DFT results

With GGA-PBEsol, we obtain for the (10-10) surface of V2CrB6 (P6/mmm, no. 191) (film 13.3 angstroms in thickness) a specific surface energy of 3.4 J m⁻².

With r²SCAN, we obtain for the (001) surface of Na2HgF4 (C2/m, no. 12) (film 15.3 angstroms in thickness) a specific surface energy of 0.3 J m⁻².

Calculations on the (110) surface of CdSe (P42/mnm, no. 136) (film 7.9 angstroms in thickness) with GGA-PBEsol yield a specific surface energy of 0.3 J m⁻².

With PET-OMAD-S (machine-learned potential), we obtain for the (100) surface of Ta2MoGa2 (P4/mbm, no. 127) (film 10.0 angstroms in thickness) a specific surface energy of 2.6 J m⁻².

Calculations on the (101) surface of Nb5Se4 (I4/m, no. 87) (film 12.9 angstroms in thickness) with SG4 (remark: doubtful: it includes the strain energy of another functional's geometry) yield a specific surface energy of 1.5 J m⁻².

With r²SCAN+D3(BJ), we obtain for the (010) surface of MgZn6Ga2 (Immm) (3.7 Å film) a specific surface energy of 1.2 J m⁻².

With GGA-PBEsol, we obtain for the (11-20) surface of ordered CdS0.8Se0.2 (R-3m, no. 166) (film 3.8 angstroms in thickness) a specific surface energy of 0.5 J m⁻².

With HSE, we obtain for the (10-10) surface of Ti5Co (P63/mmc, no. 194) (film 9.4 angstroms in thickness) (remark: doubtful: it includes the strain energy of another functional's geometry) a specific surface energy of 1.8 J m⁻².

With HSE, we obtain for the (11-20) surface of GaAl5 (P-6m2) (4.3 Å film) (remark: doubtful: it includes the strain energy of another functional's geometry) a specific surface energy of 0.9 J m⁻².

Calculations on the (001) surface of HfFe4Ge6 (I-42m, no. 121) (film 4.3 angstroms in thickness) with PBEsol+SOC (remark: doubtful: it includes the strain energy of another functional's geometry) yield a specific surface energy of 1.8 J m⁻².

With r²SCAN, we obtain for the (11-20) surface of CdSnO3 (R3c, no. 161) (film 8.3 angstroms in thickness) a specific surface energy of 1.3 J m⁻².

Calculations on the (10-10) surface of ZrIrP (P-62m) (5.5 Å film) with PET-MAD-S 1.6 (machine-learned potential) yield a specific surface energy of 2.3 J m⁻².

With MACE-MPA-0 (machine-learned potential), we obtain for the (010) surface of Zr2Ti3Si4 (P21/c, no. 14) (film 6.8 angstroms in thickness) a specific surface energy of 2.3 J m⁻².

Calculations on the (010) surface of Ca7Pd2Au2 (Imm2, no. 44) (film 7.6 angstroms in thickness) with MACE-MPA-0 (machine-learned potential) yield a specific surface energy of 0.6 J m⁻².

With vdW-DF3-opt1, we obtain for the (101) surface of ZrTa5Nb4 (P4/mmm, no. 123) (film 9.7 angstroms in thickness) (remark: doubtful: it includes the strain energy of another functional's geometry) a specific surface energy of 2.5 J m⁻².

With GGA-PBEsol, we obtain for the (100) surface of LaPd2GaGe (P4/nmm, no. 129) (film 6.5 angstroms in thickness) a specific surface energy of 1.3 J m⁻².